When Si substituting for Sb in a sheet of BiSbSeTe2 (1 in 4) is calculated with PBEsol (remark: doubtful), the substitution energy E_sub is 0.92 eV.
We ran SevenNet-0 (machine-learned potential) on In on the Ge site in rhombohedral GeSb2Te4 [R3m] (substituted fraction x = 1/4) (remark: doubtful: it includes the strain energy of another functional's geometry) and found that its substitution energy E_sub is -0.45 eV.